Ta₂PdS₆ (C2/m), titanium-for-tantalum substitution by r²SCAN+rVV10 with HSE06 band edges -> (0/−1) CTL above the VBM 0.01 eV, (0/−1) CTL below the CBM 0.29 eV